First-principles data

crystal	space group	theory	magnetic moment [μB per atom]
V4SiN3	P63/mmc	GGA-PBEsol	0.00
Hf<sub>5</sub>Sc<sub>5</sub>Ge<sub>6</sub>	Amm2	r²SCAN	0.00
RuY<sub>5</sub>	C2/m	r²SCAN	0.00
Sn<sub>4</sub>Zr<sub>3</sub>Sb<sub>2</sub>	C2	r²SCAN	0.00
TaBiCaO<sub>5</sub>	Pbca	r²SCAN	0.00
rocksalt-derived NbMg<sub>2</sub>N<sub>3</sub>	C2/m	r²SCAN	0.00
Be<sub>2</sub>Mg	P6/mmm	r²SCAN	0.00
breyite (CaSiO<sub>3</sub>)	P-1	r²SCAN+rVV10	0.00